Calculated properties

When orthorhombic WMoRu₅Ag (Amm2) (+0.8% equibiaxial strain in (001)) is calculated with GGA-PBEsol, the strain energy is 2.919 meV/atom and the ⟨σ∥⟩ (tension positive) is 4.338 GPa.
When monoclinic C₅H₄N₂O₂ (P2₁/m) (-2% strain applied along the [010] axis) is calculated with rVV10, the strain energy is 0.315 meV/atom and the stress along the uniaxial loading direction (positive for tension) is -0.544 GPa.
We ran r²SCAN on MgB4 (Pnma) (+3.6% biaxial strain in the (001) plane, other dimensions held) and found that its strain energy is 25.99 meV/atom and its ⟨σ∥⟩ (tension positive) is 12.40 GPa.
When Ta11W (Cmmm) (+3% biaxial strain in the (001) plane) is calculated with EAM (force field), the strain energy is 23.92 meV/atom and the ⟨σ∥⟩ (tension positive) is 7.168 GPa.
When monoclinic Bi₆S₂Te₇ (C2/m) (-3% equibiaxial strain in (100)) is calculated with r²SCAN+D3(BJ), the strain energy is 10.88 meV/atom and the ⟨σ∥⟩ (tension positive) is -0.919 GPa.
When ZrMoSi (Pnma) (-0.75% biaxial strain in the (001) plane) is calculated with PET-OMat-S (machine-learned potential), the strain energy is 2.122 meV/atom and the ⟨σ∥⟩ (tension positive) is -2.688 GPa.
We ran r²SCAN on rhombohedral LuCuO₂ (R3̄m) (-1.6% strain applied along the [11̄00] axis) and found that its strain energy is 2.172 meV/atom and its stress along the uniaxial loading direction (positive for tension) is -2.562 GPa.
We ran GFN1-xTB (tight binding) on monoclinic Ti₂V₂C₃ (C2/m) (-1.5% equibiaxial strain in (001)) and found that its strain energy is 5.307 meV/atom and its ⟨σ∥⟩ (tension positive) is -6.186 GPa.
When monoclinic Hf₄ZrTi₃O₄ (Cm) (-0.8% equibiaxial strain in (010)) is calculated with MACE-MPA-0 (machine-learned potential), the strain energy is 1.773 meV/atom and the ⟨σ∥⟩ (tension positive) is -2.508 GPa.
When monoclinic Cd₃Hg₂Se₂Te₃ (Cm) (+1.6% (001) biaxial strain, out-of-plane dimension fixed) is calculated with MACE-MPA-0 (machine-learned potential), the strain energy is 4.578 meV/atom and the ⟨σ∥⟩ (tension positive) is 1.291 GPa.
We ran PET-OMat-S (machine-learned potential) on tetragonal MnPt₇Si₂ (I4/mmm) (-2% strain applied along the [001] axis) and found that its strain energy is 3.655 meV/atom and its stress along the uniaxial loading direction (positive for tension) is -3.804 GPa.
We ran PET-OMat-S (machine-learned potential) on tetragonal Ni₆SiGe (P4/mmm) (-1% strain applied along the [100] axis) and found that its strain energy is 0.645 meV/atom and its stress along the uniaxial loading direction (positive for tension) is -1.870 GPa.
When orthorhombic Nb₃WMo₃ (Fmm2) (-2.25% strain applied along the [010] axis) is calculated with MACE-MPA-0 (machine-learned potential), the strain energy is 5.514 meV/atom and the stress along the uniaxial loading direction (positive for tension) is -4.705 GPa.
When tetragonal copper indium telluride (I4̄2d) (-1.5% strain applied along the [001] axis) is calculated with r²SCAN, the strain energy is 0.818 meV/atom and the stress along the uniaxial loading direction (positive for tension) is -0.557 GPa.
We ran Stillinger-Weber (force field) on monoclinic HgZn₄S₂Te₃ (Cm) (-0.75% equibiaxial strain in (001)) and found that its strain energy is 0.979 meV/atom and its ⟨σ∥⟩ (tension positive) is -0.825 GPa.
We ran SevenNet-0 (machine-learned potential) on tetragonal LaFeSi (P4/nmm) (+3% (100) biaxial strain, out-of-plane dimension fixed) and found that its strain energy is 16.92 meV/atom and its ⟨σ∥⟩ (tension positive) is 4.199 GPa.
When Pb2CdSnSe2S2 (Pm) (-1.6% biaxial strain in the (100) plane) is calculated with GGA-PBEsol, the strain energy is 3.363 meV/atom and the ⟨σ∥⟩ (tension positive) is -1.309 GPa.
We ran PET-OMat-S (machine-learned potential) on orthorhombic CdHgS₂ (Pna2₁) (+0.75% equibiaxial strain in (001)) and found that its strain energy is 0.807 meV/atom and its ⟨σ∥⟩ (tension positive) is 0.646 GPa.
When rhombohedral COTe (R3m) (-1% strain applied along the [112̄0] axis) is calculated with vdW-DF-cx, the strain energy is 0.155 meV/atom and the stress along the uniaxial loading direction (positive for tension) is -0.072 GPa.
We ran PET-OMat-S (machine-learned potential) on monoclinic LaPd₄Al₃ (C2/m) (-2% equibiaxial strain in (0001)) and found that its strain energy is 9.085 meV/atom and its ⟨σ∥⟩ (tension positive) is -4.139 GPa.
When tetragonal ZrPt₆Ag (P4/mmm) (+1.2% equibiaxial strain in (001)) is calculated with PET-OMat-S (machine-learned potential), the strain energy is 2.939 meV/atom and the ⟨σ∥⟩ (tension positive) is 2.346 GPa.
We ran HSE06 on monoclinic Sr₂GaP₂O₈F₂ (P2₁/c) (+1.5% equibiaxial strain in (001)) and found that its strain energy is 2.518 meV/atom and its ⟨σ∥⟩ (tension positive) is 2.022 GPa.
We ran GGA-PBEsol on 4H-germanium (+2% strain applied along the [0001] axis) and found that its strain energy is 3.902 meV/atom and its stress along the uniaxial loading direction (positive for tension) is 2.654 GPa.
We ran GGA-PBEsol on monoclinic Sn₂Ge₂SeTe₃ (Cm) (shear strain of +4.5% between the [010] and [001] directions) and found that its strain energy is 6.050 meV/atom and its τ_shear is 1.550 GPa.
We ran r²SCAN+D3(BJ) on HfSn3S6Se2 (P3m1) (+3% biaxial strain in the (10-10) plane, other dimensions held) and found that its strain energy is 10.64 meV/atom and its ⟨σ∥⟩ (tension positive) is 2.284 GPa.
We ran r²SCAN on BaSi2 (P4332) (+2.4% biaxial strain in the (001) plane) and found that its strain energy is 8.763 meV/atom and its ⟨σ∥⟩ (tension positive) is 2.290 GPa.
When Rb2K2ZnP2 (R-3m) (+3.6% uniaxial strain along [1-100], other dimensions held) is calculated with LDA, the strain energy is 4.876 meV/atom and the stress along the uniaxial loading direction (positive for tension) is 1.224 GPa.
We ran LDA+U on orthorhombic uranium(VI) oxide (P2₁2₁2₁) (shear strain of +5.4% between the [100] and [010] directions) and found that its strain energy is 11.68 meV/atom and its τ_shear is 5.109 GPa.
We ran PET-OMat-S (machine-learned potential) on rhombohedral PtAg (R3̄m) (+1% equibiaxial strain in (0001)) and found that its strain energy is 2.660 meV/atom and its ⟨σ∥⟩ (tension positive) is 2.527 GPa.
When orthorhombic WAs (Cmcm) (+3% equibiaxial strain in (001)) is calculated with PET-OMAD-S (machine-learned potential), the strain energy is 20.23 meV/atom and the ⟨σ∥⟩ (tension positive) is 4.678 GPa.
When double perovskite Ca₂LaNbO₆ (uniaxially strained by +1% along [001], zero transverse strain) is calculated with GGA-PBEsol, the strain energy is 0.600 meV/atom and the stress along the uniaxial loading direction (positive for tension) is 1.784 GPa.
We ran rev-vdW-DF2 on orthorhombic CuBi (Pmma) (-2% equibiaxial strain in (001)) and found that its strain energy is 9.034 meV/atom and its ⟨σ∥⟩ (tension positive) is -3.283 GPa.